Simulation summary

According to PBEsol, ZrAu3NaTe4 [P-42m] has a bulk modulus B of 49 GPa.

According to HSE06+D3(BJ), C8H6O2 [P2_1/c] (remark: doubtful: the cell may not be fully relaxed) has a bulk modulus B of 7 GPa.

According to HSE06, GdCr2Ge2 [I4/mmm] has a bulk modulus B of 88 GPa.

According to PBEsol, PbIr2 [Pnma] has a bulk modulus B of 185 GPa.

At the LDA level, MnGeCl4 [C2/m] shows a bulk modulus B of 27 GPa.

According to PBEsol, CsZn4N2As [P4/mmm] has a bulk modulus B of 58 GPa.

According to PBEsol, GaFeTi [I4mm] (on the lattice of VFeGa) has a bulk modulus B of 236 GPa.

According to PBEsol, Mg3Zn2Se2Te3 [Imm2] has a bulk modulus B of 46 GPa.

According to PET-MAD-S 1.6 (machine-learned potential), Ge2Sn7C3 [Cm] has a bulk modulus B of 50 GPa.

At the PBEsol level, MnRuLaSi2 [I-4m2] shows a bulk modulus B of 134 GPa.

According to MACE-MPA-0 (machine-learned potential), Sn2AlPd9 [P4/mmm] has a bulk modulus B of 147 GPa.

According to MACE-MPA-0 (machine-learned potential), GaCa [Pnma] has a bulk modulus B of 36 GPa.